Computed values

adsorbate-free Mo(110), reaction ZnEt* → Zn* + Et* (further dissociation; following ZnEt2 → ZnEt* + Et*; the grafted Zn is bonded to three Mo of the surface), surface supercell of 1.12 nm² by r2SCAN+rVV10 → q_Bader of the reacting Mo atom at the TS 0.20 e, q_Bader of the reacting Zn atom at the TS 0.03 e, q_Bader of the reacting C atom at the TS -0.38 e